According to DFT (r2SCAN), Bi on Ge's site next to interstitial F in diamond-cubic Ge (Fd-3m) (at the measured lattice, charge 0, C3v symmetry, local vibrational mode: the only one, mainly a stretch of Ge-F) (remark: the cell may be too small; may depend on the cell's size and k-points) has a mode kinetic energy fraction on the defect F of 0.85, a squared amplitude of the normalized mass-weighted eigenvector on a Ge atom 1.95 Å from the defect F of 0.09 and a vibration angle of the defect's F atom from a ⟨111⟩ direction of 0 degrees.

At the r2SCAN+rVV10 on rescaled r2SCAN geometries level, Br$_{i}$ diffusion in tetragonal TiAl$_3$ (I4/mmm, tetragonal) (host Al pushed off its site and replaced by Br in the relaxed initial state) (remark: not checked against measurements) shows a migration barrier for 3D diffusion without ZPE correction of 1.39 eV and a migration energy E$_m$ for three-dimensional diffusion including r2SCAN ZPE of 1.39 eV.

At the DFT (r2SCAN) level, PtAl2 (Fm-3m) (fluorite-type structure, under a constant hydrostatic tension of 2 GPa, in tension along [100], other stresses relaxed, stress and strain counted from the hydrostatic state) shows an ε$_{trans}$ (⊥ load, ⊥ [010]) at ε$_{axial}$ = +1% of -0.4 %, an ε$_{trans}$ (⊥ load, ⊥ [010]) at ε$_{axial}$ = +2.5% of -0.9 %, an ε$_{trans}$ (⊥ load, ⊥ [010]) at ε$_{axial}$ = +5% of -1.9 % and an ε$_{trans}$ (⊥ load, ⊥ [010]) at ε$_{axial}$ = +7.5% of -2.8 %.

According to rev-vdW-DF2, a bilayer of PtSSe (S-Pt-Se from the bottom) on PtS2 in AbC AcB stacking (sites lettered from the bottom, anions in capitals, strained to a common lattice) (remark: not checked against measurements) has an E$_v$ vs. top-surface vacuum level of -5.177 eV and a conduction-band minimum (CBM) measured from the upper-surface vacuum level of -4.372 eV.